Simulation summary

crystal; space group; functional; remark; result
Li₃Ni₂OsO₆; C2/m, No. 12; r2SCAN meta-GGA; -; "maximum local moment m_max 1.56 Bohr magnetons; magnetisation μ_0M 0.00 T"
AgCu₃O₄; R3̄, No. 148; r2SCAN meta-GGA; -; "maximum local moment m_max 0.53 Bohr magnetons; magnetisation μ_0M 0.00 T; energy of the lowest non-ferromagnetic order relative to the ferromagnetic state -34 meV per magnetic atom"
RbK2NpO4; Pmna; r2SCAN meta-GGA; -; "maximum local moment m_max 1.65 Bohr magnetons; magnitude of the spin polarisation P at the Fermi energy 29 %"
Mn₃Br₇; P1̄, No. 2; r²SCAN+U+rVV10; -; "maximum local moment m_max 4.48 Bohr magnetons; magnetisation μ_0M 0.00 T; magnitude of the spin polarisation P at the Fermi energy 0.0 %; energy of the lowest non-ferromagnetic order relative to the ferromagnetic state -6 meV per magnetic atom"
barium plutonate (BaPuO₃); Pm3̄m, No. 221; r2SCAN meta-GGA; -; "maximum local moment m_max 3.60 Bohr magnetons; magnetisation μ_0M 0.00 T; energy of the lowest non-ferromagnetic order relative to the ferromagnetic state -39 meV per magnetic atom"
Np₂Se₄S; P4₂/nmc, No. 137; r2SCAN meta-GGA; the magnetic order is undecided; "maximum local moment m_max 3.46 Bohr magnetons; magnetisation μ_0M 0.51 T; magnitude of the spin polarisation P at the Fermi energy 88 %; energy of the lowest non-ferromagnetic order relative to the ferromagnetic state 4 meV per magnetic atom"
Ba4SrTl2Bi; I4/mcm; r²SCAN+rVV10; -; "maximum local moment m_max 0.13 Bohr magnetons; magnetisation μ_0M 0.03 T; magnitude of the spin polarisation P at the Fermi energy 98 %; energy of the lowest non-ferromagnetic order relative to the ferromagnetic state 66 meV per magnetic atom"
KCr₂F₆; P2₁/c, No. 14; r²SCAN+U; the magnetic order is undecided; "maximum local moment m_max 3.09 Bohr magnetons; magnetisation μ_0M 0.65 T; energy of the lowest non-ferromagnetic order relative to the ferromagnetic state 1 meV per magnetic atom"